C inserted interstitially at a Σ3 symmetric tilt grain boundary in BCC Mo (boundary plane (111), tilt axis [1-10]), 1 C/(0.17 nm² GB), tension ⊥ GB, T = 0 K, fixed lateral cell, 30-site bicrystal, min. width 4.5 Å, GB–GB distance 14 Å, ε vs. clean bicrystal length, tension > 0 | RPBE | normal stress (at 0% strain) -5.0 GPa | normal stress (at 3% strain) 6.0 GPa | normal stress (at 6% strain) 14.6 GPa | normal stress (at 9% strain) 21.3 GPa | normal stress (at 12% strain) 26.3 GPa | normal stress (at 15% strain) 29.9 GPa
P inserted interstitially at a Σ3 symmetric tilt grain boundary in BCC W (boundary plane (111), tilt axis [1-10]), 1 P/(0.17 nm² GB), tension ⊥ GB, T = 0 K, fixed lateral cell, 30-site bicrystal, min. width 4.5 Å, GB–GB distance 14 Å, ε vs. clean bicrystal length, tension > 0 | DFT (PBEsol) | normal stress (at 0% strain) -17.6 GPa | normal stress (at 3% strain) -2.1 GPa | normal stress (at 6% strain) 7.6 GPa | normal stress (at 9% strain) 16.5 GPa | normal stress (at 12% strain) 23.3 GPa | normal stress (at 13.5% strain) 25.6 GPa
Σ5 (210)[001] symmetric tilt grain boundary in fcc Cu, extension normal to the interface at 0 K, in-plane cell vectors frozen, 30-site bicrystal, minimum width 3.6 Å, interfaces 12 Å apart, 520 eV kinetic energy cutoff, strain relative to the solute-free bicrystal length, tensile stress positive | RPBE | normal stress (at 0% strain) -0.1 GPa | normal stress (at 3% strain) 3.8 GPa | normal stress (at 6% strain) 7.2 GPa | normal stress (at 9% strain) 9.7 GPa | normal stress (at 12% strain) 11.8 GPa | normal stress (at 15% strain) 13.5 GPa
fcc Al Σ5(210)[001] symmetric tilt grain boundary with substitutional Hg, 1 Hg/(0.18 nm² GB), tension ⊥ GB, T = 0 K, fixed lateral cell, 32-site bicrystal, min. width 4.0 Å, GB–GB distance 15 Å, ε vs. clean bicrystal length, tension > 0 | DFT (r2SCAN) (remark: not fully relaxed) | normal stress (at 12% strain) 3.7 GPa